{"compound": "Au₅Sr", "space_group": "P6/mmm", "system": "[0001] axis strained uniaxially by +0.75%", "method": "LDA", "density of states within about 0.2 eV of the Fermi level [states/eV per atom]": 0.298, "energy relative to the unstrained cell [meV/atom]": 0.335, "uniaxial stress, positive in tension [GPa]": 1.268}